Relaxed structures from a DFT study of Ni on Al's site at the threading mixed (a+c) dislocation in AlN (P63mc)

They can include metastable forms and reference structures, such as a clean host or a free molecule. Learned potentials proposed many of the starting structures, and made any amorphous part.

The defect in the dipole's cell (Al335N336Ni, net moment 3 μB), relaxed in r2SCAN:
672
Lattice="18.421 -18.8895 1.8583 18.7425 18.8895 -2.6399 0 0 9.9566" pbc="T T T"
N 22.892 11.661 -1.554
N 16.699 11.748 -1.478
Al 27.487 7.236 -1.411
N 19.827 11.745 -1.445
N 15.289 14.511 -1.375
Al 25.938 9.856 -1.274
N 18.454 14.425 -1.257
N 21.55 14.382 -1.288
Al 24.432 7.211 -1.084
Al 13.495 9.947 -1.146
Al 26.067 4.581 -1.045
Al 15.112 7.206 -0.998
Al 22.877 9.881 -1.003
Al 24.46 12.524 -1.026
N 20.377 17.099 -0.984
N 17.291 17.157 -0.98
Al 18.262 7.207 -0.881
Al 21.364 7.193 -0.909
Al 16.644 9.93 -0.941
Ni 19.783 9.893 -0.899
Al 15.132 12.663 -0.94
Al 27.891 2.032 -0.766
Al 16.835 4.512 -0.795
Al 19.959 4.514 -0.768
Al 23.038 4.517 -0.841
Al 18.285 12.604 -0.796
Al 21.41 12.575 -0.824
Al 34.483 0.983 -0.654
Al 31.401 1.25 -0.677
Al 24.849 1.85 -0.668
Al 18.684 1.816 -0.574
Al 21.772 1.817 -0.596
Al 16.941 15.338 -0.613
Al 20.058 15.284 -0.586
Al 29.573 -0.485 -0.516
Al 23.593 -0.88 -0.371
Al 26.663 -0.802 -0.376
N 31.872 4.676 -0.307
Al 18.891 18.01 -0.284
Al 25.462 -3.563 -0.094
Al 9.438 0.45 -0.072
Al 33.413 3.705 -0.099
N 30.387 -4.281 -0.01
N 7.095 4.415 -0.013
Al 28.65 -3.455 0.128
Al 6.547 0.776 0.052
Al 3.488 0.866 0.057
Al 27.194 -6.241 0.199
Al 13.181 -3.685 0.235
N 28.981 4.643 0.327
N 8.838 7.103 0.309
Al 5.429 3.537 0.387
N 10.376 4.271 0.484
N 27.438 7.251 0.469
N 10.409 9.922 0.468
Al 30.357 -6.123 0.556
N 8.715 -4.668 0.628
Al 8.62 3.433 0.603
N 25.898 9.882 0.611
Al 11.769 -6.375 0.707
Al 30.551 3.872 0.725
Al 7.197 6.208 0.705
N 11.967 7.119 0.659
N 7.171 -7.276 0.786
N 26.053 4.559 0.836
N 24.413 7.211 0.803
N 13.519 9.949 0.771
N 32.626 -1.583 0.896
Al 29.017 6.401 0.885
N 15.126 7.194 0.915
N 22.851 9.891 0.887
N 24.41 12.561 0.861
Al 10.257 -9.022 0.974
Al 10.271 -3.881 0.996
N 13.68 4.411 0.968
Al 10.364 6.125 1.048
N 18.268 7.207 1.019
N 21.365 7.199 0.983
Al 27.472 9.007 1.038
N 16.658 9.929 0.964
N 15.152 12.676 0.97
Al 32.22 -3.406 1.091
N 27.939 1.955 1.117
N 16.856 4.493 1.112
N 19.976 4.504 1.133
N 23.046 4.506 1.052
N 19.775 9.911 1.053
N 18.279 12.627 1.103
N 21.372 12.602 1.069
Al 8.744 -6.417 1.199
N 5.815 -4.574 1.16
N 31.422 1.388 1.219
N 24.875 1.822 1.231
Al 11.938 8.975 1.203
N 34.492 1.034 1.252
N 12.503 1.61 1.332
N 15.609 1.76 1.318
N 18.706 1.798 1.329
N 21.795 1.8 1.304
Al 25.982 6.347 1.307
N 20.009 15.32 1.315
N 16.902 15.361 1.292
N 29.551 -0.527 1.355
Al 27.622 3.746 1.391
Al 13.557 6.258 1.422
Al 24.409 8.986 1.367
Al 13.517 11.787 1.365
N 7.79 -1.97 1.495
N 20.531 -0.91 1.54
N 23.613 -0.901 1.528
N 26.672 -0.837 1.518
Al 12.163 3.438 1.545
Al 22.929 6.304 1.543
Al 15.072 9.024 1.462
Al 21.336 8.988 1.546
Al 22.907 11.654 1.537
N 4.717 -1.835 1.599
N 11.32 -1.333 1.634
N 14.355 -0.998 1.638
N 17.444 -0.922 1.574
Al 34.252 -0.799 1.595
Al 24.617 3.632 1.644
Al 16.713 6.313 1.599
Al 19.838 6.31 1.635
Al 18.21 9.011 1.578
Al 16.687 11.73 1.594
Al 19.824 11.702 1.646
N 18.846 18.051 1.614
N 22.322 -14.388 1.71
N 19.205 -14.339 1.724
Al 7.378 -3.751 1.724
N 22.352 -3.619 1.745
Al 31.313 -0.508 1.747
Al 15.323 3.58 1.721
Al 15.257 14.46 1.687
N 19.25 -3.616 1.762
N 25.486 -3.591 1.814
N 9.412 0.483 1.791
Al 18.453 3.611 1.779
Al 21.551 3.609 1.756
N 33.388 3.784 1.772
Al 18.432 14.398 1.816
Al 21.535 14.36 1.795
Al 18.831 -17.981 1.937
N 16.151 -14.27 1.88
N 20.934 -11.686 1.874
N 24.082 -11.734 1.935
N 22.553 -9.018 1.941
N 20.945 -6.317 1.884
N 24.071 -6.319 1.927
N 16.179 -3.637 1.868
N 6.556 0.816 1.942
Al 23.379 0.917 1.946
Al 26.479 0.997 1.885
Al 29.578 1.388 1.914
N 17.836 -11.645 1.972
N 19.433 -8.991 1.963
N 17.847 -6.31 1.966
Al 4.386 -3.644 1.974
N 28.672 -3.469 2.026
Al 14.13 0.831 2.013
N 3.506 0.895 1.956
Al 17.201 0.895 1.996
Al 20.287 0.904 1.981
Al 33.035 2.003 2.025
N 16.345 -8.98 2.132
N 25.698 -9.024 2.066
N 27.222 -6.256 2.109
N 13.155 -3.761 2.103
Al 17.273 17.121 2.096
Al 20.352 17.072 2.092
Al 20.729 -15.298 2.21
N 14.769 -11.609 2.245
N 14.781 -6.343 2.187
Al 19.024 -1.804 2.216
Al 22.11 -1.801 2.193
Al 25.202 -1.762 2.208
Al 28.296 -1.625 2.21
Al 11.172 0.521 2.178
Al 17.661 -15.259 2.289
Al 15.951 -1.827 2.287
Al 9.485 -1.489 2.332
Al 6.337 -1.02 2.275
Al 3.232 -0.926 2.328
N 5.451 3.572 2.295
Al 22.475 -12.617 2.426
N 13.269 -8.974 2.448
Al 20.822 -4.507 2.386
Al 23.944 -4.496 2.412
Al 12.901 -1.971 2.397
Al 19.375 -12.581 2.45
Al 20.987 -9.902 2.516
Al 19.41 -7.199 2.53
Al 22.512 -7.21 2.503
N 30.407 -6.129 2.479
Al 17.746 -4.507 2.459
N 8.633 3.436 2.493
N 30.415 3.708 2.496
Al 16.319 -12.537 2.639
Al 17.903 -9.879 2.62
Al 24.109 -9.928 2.562
Al 25.653 -7.192 2.611
N 11.717 -6.345 2.587
Al 27.122 -4.408 2.563
Al 8.189 1.592 2.648
N 7.226 6.226 2.614
N 11.727 -11.599 2.665
Al 16.348 -7.203 2.695
Al 14.722 -4.553 2.656
Al 5.106 1.741 2.653
Al 2.022 1.801 2.653
Al 27.249 -9.943 2.758
N 10.145 -3.664 2.767
Al 31.96 4.607 2.806
N 28.959 6.363 2.765
Al 14.842 -9.856 2.879
N 10.207 -8.997 2.855
Al 28.802 -7.115 2.873
N 27.424 8.982 2.921
Al 13.297 -12.485 3.036
Al 13.299 -7.21 3.01
N 32.165 -3.429 2.971
Al 7.099 4.375 3.049
N 10.42 6.126 2.971
N 8.688 -6.364 3.078
Al 11.705 -4.556 3.102
Al 30.428 -4.293 3.076
N 11.973 8.963 3.12
N 25.929 6.314 3.193
Al 11.79 -9.856 3.264
N 27.523 3.672 3.256
N 13.584 6.243 3.333
N 24.371 8.968 3.255
N 13.543 11.795 3.282
Al 10.263 -7.25 3.448
N 12.144 3.449 3.437
Al 29.091 4.619 3.444
N 22.889 6.28 3.437
Al 8.809 7.09 3.37
N 15.091 9.021 3.372
N 21.313 8.982 3.445
N 22.89 11.66 3.425
N 34.217 -0.763 3.486
N 24.553 3.591 3.536
N 16.709 6.299 3.504
N 19.815 6.293 3.533
N 18.213 9.011 3.483
Al 10.382 9.916 3.53
N 16.701 11.747 3.501
N 19.825 11.706 3.546
N 7.28 -3.666 3.59
N 31.293 -0.523 3.618
N 15.302 3.56 3.628
Al 10.422 4.298 3.57
Al 27.487 7.236 3.567
N 15.291 14.51 3.603
Al 8.833 -4.627 3.746
N 18.419 3.586 3.683
N 21.504 3.578 3.655
Al 11.949 7.128 3.72
Al 25.937 9.856 3.704
N 18.455 14.424 3.721
N 21.548 14.381 3.69
N 18.847 -17.948 3.839
N 23.33 0.878 3.847
N 26.431 0.951 3.787
N 29.534 1.328 3.804
Al 13.497 9.946 3.832
Al 7.218 -7.258 3.884
N 4.319 -3.599 3.866
N 14.103 0.797 3.909
N 17.166 0.862 3.895
N 20.244 0.871 3.882
N 33.023 2.052 3.905
Al 26.067 4.581 3.934
Al 24.433 7.21 3.895
Al 32.627 -1.651 3.967
Al 13.657 4.453 4.029
Al 15.111 7.205 3.981
Al 16.65 9.924 4.032
Al 22.874 9.875 3.97
Al 24.458 12.522 3.953
Al 15.134 12.661 4.039
N 20.377 17.099 3.994
N 17.291 17.157 3.999
N 20.746 -15.27 4.113
N 18.983 -1.837 4.115
N 22.072 -1.834 4.095
N 25.17 -1.801 4.11
N 28.257 -1.685 4.105
N 11.154 0.552 4.053
Al 23.037 4.52 4.137
Al 18.258 7.213 4.09
Al 21.366 7.201 4.062
Al 19.783 9.898 4.069
Al 21.402 12.573 4.148
N 17.666 -15.227 4.185
N 15.91 -1.865 4.183
N 9.427 -1.384 4.235
N 6.279 -0.966 4.178
N 3.178 -0.88 4.229
Al 27.891 2.032 4.212
Al 16.836 4.514 4.183
Al 19.959 4.517 4.211
Al 18.293 12.605 4.175
N 19.374 -12.56 4.347
N 22.488 -12.594 4.329
Al 5.828 -4.598 4.258
N 20.793 -4.529 4.286
N 23.928 -4.518 4.32
N 12.881 -2.025 4.276
Al 34.483 0.983 4.325
Al 31.401 1.25 4.301
Al 24.849 1.85 4.31
N 20.982 -9.893 4.416
N 19.386 -7.207 4.426
N 22.504 -7.217 4.407
N 17.704 -4.535 4.353
Al 12.504 1.674 4.402
Al 15.593 1.791 4.392
Al 18.684 1.817 4.404
Al 21.772 1.818 4.382
Al 16.942 15.337 4.366
Al 20.058 15.285 4.393
N 16.303 -12.512 4.525
N 17.883 -9.871 4.512
N 24.12 -9.923 4.47
N 25.663 -7.204 4.525
N 14.661 -4.588 4.54
N 27.121 -4.442 4.48
Al 29.573 -0.485 4.462
N 8.138 1.654 4.54
Al 17.363 -17.038 4.565
N 16.306 -7.216 4.584
Al 7.737 -2.045 4.594
Al 20.51 -0.892 4.617
Al 23.593 -0.88 4.607
Al 26.663 -0.802 4.603
N 1.978 1.843 4.553
N 5.064 1.788 4.553
N 27.277 -9.953 4.675
Al 4.687 -1.868 4.676
Al 11.29 -1.214 4.729
Al 14.342 -0.956 4.714
Al 17.428 -0.897 4.652
N 31.872 4.677 4.671
Al 18.891 18.01 4.694
Al 19.243 -14.372 4.806
Al 22.343 -14.417 4.784
N 14.804 -9.861 4.765
N 28.834 -7.133 4.791
Al 19.238 -3.598 4.84
Al 22.333 -3.6 4.819
N 13.253 -12.501 4.914
N 13.242 -7.237 4.894
Al 25.462 -3.563 4.884
Al 9.438 0.45 4.906
Al 33.413 3.705 4.88
Al 16.211 -14.31 4.973
Al 20.949 -11.698 4.952
Al 24.077 -11.746 5.004
Al 19.445 -8.989 5.044
Al 22.548 -9.015 5.016
Al 17.853 -6.296 5.05
Al 20.938 -6.304 4.961
Al 24.054 -6.304 4.999
N 11.621 -4.636 4.971
N 30.387 -4.281 4.969
Al 16.178 -3.61 4.953
Al 6.547 0.776 5.03
Al 3.488 0.866 5.035
N 7.096 4.415 4.965
Al 17.872 -11.659 5.058
N 11.743 -9.878 5.145
Al 25.679 -9.023 5.133
Al 28.651 -3.455 5.107
Al 16.373 -8.978 5.221
Al 27.194 -6.241 5.177
Al 13.181 -3.685 5.214
Al 14.825 -11.63 5.339
N 10.205 -7.28 5.328
Al 14.803 -6.323 5.281
N 28.981 4.643 5.305
N 8.838 7.103 5.287
Al 5.429 3.537 5.365
N 27.438 7.251 5.447
N 10.409 9.922 5.446
Al 13.313 -8.986 5.542
Al 30.358 -6.123 5.535
N 10.376 4.271 5.462
N 8.715 -4.669 5.607
Al 8.62 3.433 5.582
N 11.967 7.119 5.638
N 25.897 9.881 5.589
Al 11.769 -6.375 5.686
Al 30.551 3.873 5.704
Al 7.197 6.208 5.683
N 13.52 9.949 5.749
Al 11.788 -11.626 5.764
N 7.17 -7.276 5.765
N 26.053 4.56 5.814
N 24.413 7.212 5.782
N 24.41 12.561 5.84
N 32.626 -1.583 5.875
N 13.68 4.411 5.946
Al 29.017 6.401 5.863
N 15.127 7.194 5.894
N 16.66 9.928 5.937
N 22.85 9.891 5.86
N 15.152 12.675 5.948
Al 10.257 -9.022 5.952
Al 10.271 -3.881 5.975
N 23.046 4.506 6.03
Al 10.365 6.125 6.026
N 18.269 7.206 5.992
N 21.364 7.198 5.956
Al 27.471 9.007 6.016
N 19.776 9.905 5.971
N 21.37 12.597 6.042
N 5.814 -4.575 6.139
Al 32.221 -3.407 6.07
N 27.939 1.955 6.095
N 16.856 4.494 6.091
N 19.976 4.503 6.111
N 18.281 12.621 6.076
Al 8.743 -6.417 6.177
N 34.492 1.034 6.231
N 31.423 1.388 6.197
N 24.875 1.823 6.209
Al 11.939 8.975 6.181
N 29.551 -0.527 6.333
N 12.503 1.61 6.31
N 15.609 1.76 6.296
N 18.706 1.798 6.307
N 21.795 1.8 6.283
Al 25.981 6.347 6.285
Al 24.406 8.986 6.345
Al 13.517 11.787 6.343
N 20.009 15.318 6.294
N 16.904 15.359 6.27
Al 27.622 3.746 6.369
Al 13.558 6.259 6.401
Al 15.075 9.025 6.44
N 17.321 -16.996 6.463
N 7.789 -1.97 6.474
N 20.531 -0.91 6.519
N 23.613 -0.901 6.507
N 26.672 -0.837 6.496
Al 12.163 3.438 6.523
Al 22.927 6.305 6.521
Al 18.22 9.014 6.547
Al 21.329 8.99 6.514
Al 22.907 11.653 6.512
N 4.717 -1.836 6.577
N 11.32 -1.333 6.612
N 14.355 -0.998 6.616
N 17.444 -0.921 6.553
Al 34.253 -0.799 6.573
Al 24.617 3.632 6.622
Al 16.716 6.314 6.578
Al 19.839 6.31 6.612
Al 16.688 11.728 6.569
Al 19.823 11.683 6.617
N 18.846 18.05 6.592
N 22.322 -14.388 6.689
N 19.205 -14.339 6.702
Al 7.377 -3.752 6.702
N 19.25 -3.616 6.74
N 22.352 -3.619 6.723
Al 31.313 -0.508 6.725
Al 15.324 3.581 6.699
Al 21.551 3.609 6.734
Al 15.257 14.459 6.664
N 16.179 -3.637 6.847
N 25.486 -3.591 6.792
N 9.412 0.483 6.769
Al 18.453 3.611 6.757
N 33.388 3.784 6.75
Al 18.434 14.391 6.795
Al 21.534 14.355 6.773
Al 18.831 -17.98 6.916
N 16.151 -14.27 6.859
N 20.934 -11.686 6.853
N 24.082 -11.734 6.913
N 19.433 -8.991 6.941
N 22.553 -9.018 6.92
N 17.847 -6.31 6.944
N 20.945 -6.317 6.862
N 24.071 -6.319 6.905
N 6.555 0.816 6.92
N 3.506 0.895 6.934
Al 23.379 0.917 6.924
Al 26.479 0.997 6.863
Al 29.578 1.388 6.893
N 17.836 -11.645 6.95
N 25.698 -9.024 7.044
Al 4.384 -3.645 6.952
N 28.672 -3.469 7.005
Al 14.13 0.832 6.991
Al 17.201 0.895 6.974
Al 20.287 0.904 6.959
Al 33.035 2.003 7.003
N 16.345 -8.98 7.111
N 27.222 -6.256 7.087
N 13.155 -3.761 7.081
Al 17.274 17.119 7.073
Al 20.353 17.071 7.07
Al 20.729 -15.298 7.189
N 14.769 -11.608 7.223
N 14.781 -6.343 7.165
Al 19.024 -1.804 7.194
Al 22.11 -1.801 7.172
Al 25.202 -1.762 7.187
Al 28.296 -1.625 7.188
Al 11.172 0.521 7.156
Al 17.661 -15.259 7.268
Al 15.951 -1.827 7.265
Al 9.484 -1.49 7.31
Al 6.337 -1.02 7.253
Al 3.232 -0.926 7.306
N 5.451 3.572 7.273
Al 19.375 -12.581 7.429
Al 22.475 -12.617 7.404
N 13.269 -8.974 7.426
Al 17.746 -4.507 7.437
Al 20.822 -4.507 7.364
Al 23.944 -4.496 7.391
Al 12.901 -1.97 7.375
Al 20.987 -9.902 7.494
Al 24.109 -9.928 7.541
Al 19.41 -7.199 7.508
Al 22.512 -7.21 7.481
N 30.407 -6.129 7.457
Al 27.122 -4.408 7.541
N 8.633 3.436 7.471
N 30.415 3.708 7.474
Al 16.319 -12.536 7.617
N 11.727 -11.599 7.644
Al 17.903 -9.879 7.598
Al 25.653 -7.192 7.59
N 11.717 -6.345 7.565
Al 14.722 -4.553 7.634
Al 8.189 1.591 7.627
Al 5.106 1.741 7.631
Al 2.022 1.801 7.632
N 7.226 6.226 7.592
Al 27.249 -9.943 7.737
Al 16.348 -7.203 7.673
N 10.145 -3.664 7.745
N 28.959 6.363 7.744
N 10.206 -8.997 7.833
Al 31.96 4.607 7.784
Al 14.842 -9.856 7.857
Al 28.802 -7.115 7.851
N 32.166 -3.429 7.949
N 10.42 6.126 7.949
N 27.425 8.982 7.899
Al 13.297 -12.485 8.014
Al 13.299 -7.21 7.989
Al 7.099 4.375 8.027
N 8.688 -6.364 8.056
Al 11.705 -4.556 8.08
Al 30.428 -4.293 8.054
N 11.972 8.963 8.098
Al 11.79 -9.856 8.242
N 27.524 3.672 8.234
N 25.928 6.314 8.172
N 24.372 8.97 8.234
N 13.585 6.243 8.311
Al 8.809 7.09 8.348
N 13.541 11.795 8.261
Al 10.263 -7.25 8.426
N 12.144 3.449 8.415
Al 29.091 4.619 8.422
N 22.889 6.277 8.416
N 15.088 9.022 8.351
N 18.175 8.988 8.444
N 21.349 8.96 8.403
N 34.218 -0.764 8.465
N 24.553 3.59 8.514
Al 10.422 4.298 8.548
N 16.71 6.296 8.483
N 19.815 6.289 8.513
Al 10.381 9.916 8.508
N 7.279 -3.667 8.568
N 31.293 -0.523 8.596
N 15.301 3.559 8.606
N 21.504 3.577 8.633
Al 8.833 -4.627 8.724
N 18.419 3.585 8.661
Al 11.949 7.128 8.698
N 18.847 -17.948 8.817
N 4.318 -3.601 8.844
N 23.33 0.878 8.825
N 26.431 0.951 8.766
N 29.534 1.328 8.782
Al 7.218 -7.258 8.862
Al 32.627 -1.651 8.946
N 14.103 0.797 8.887
N 17.165 0.861 8.873
N 20.244 0.87 8.86
N 33.023 2.051 8.883
N 11.154 0.552 9.032
Al 13.657 4.453 9.007
N 20.746 -15.27 9.091
N 18.983 -1.838 9.093
N 22.072 -1.834 9.073
N 25.17 -1.801 9.088
N 28.257 -1.685 9.084
N 17.666 -15.227 9.163
Al 5.828 -4.598 9.235
N 15.91 -1.865 9.162
N 9.427 -1.384 9.213
N 6.279 -0.967 9.156
N 3.178 -0.881 9.207
N 19.374 -12.56 9.325
N 22.488 -12.594 9.307
N 17.704 -4.535 9.331
N 20.793 -4.529 9.264
N 23.928 -4.518 9.298
N 12.881 -2.025 9.254
N 20.982 -9.893 9.394
N 24.12 -9.923 9.448
N 19.386 -7.207 9.405
N 22.504 -7.217 9.385
Al 12.504 1.674 9.38
Al 15.593 1.79 9.371
Al 17.363 -17.038 9.544
N 16.303 -12.512 9.504
N 17.883 -9.871 9.491
N 25.663 -7.204 9.503
N 14.661 -4.588 9.518
N 27.121 -4.442 9.458
N 8.138 1.654 9.518
N 1.978 1.843 9.531
N 5.064 1.788 9.531
N 16.306 -7.216 9.562
Al 7.737 -2.045 9.572
Al 17.428 -0.897 9.63
Al 20.51 -0.892 9.596
N 27.276 -9.953 9.653
N 14.804 -9.861 9.743
Al 4.687 -1.869 9.654
Al 11.29 -1.214 9.707
Al 14.342 -0.956 9.692
Al 19.243 -14.372 9.784
Al 22.343 -14.417 9.763
N 28.834 -7.133 9.77
Al 19.238 -3.598 9.819
Al 22.333 -3.6 9.797
N 13.253 -12.501 9.892
Al 20.948 -11.698 9.931
N 13.242 -7.237 9.873
Al 20.938 -6.304 9.94
N 11.621 -4.635 9.949
Al 16.178 -3.61 9.932
Al 16.211 -14.31 9.952
Al 17.872 -11.659 10.037
Al 24.077 -11.746 9.982
Al 19.445 -8.989 10.022
Al 22.548 -9.015 9.994
Al 17.853 -6.296 10.028
Al 24.054 -6.304 9.978
N 11.743 -9.878 10.124
Al 25.678 -9.023 10.111
Al 16.373 -8.978 10.199
Al 14.825 -11.63 10.317
N 10.206 -7.28 10.306
Al 14.803 -6.323 10.259
Al 13.313 -8.986 10.521
Al 11.788 -11.626 10.742
N 17.321 -16.996 11.441
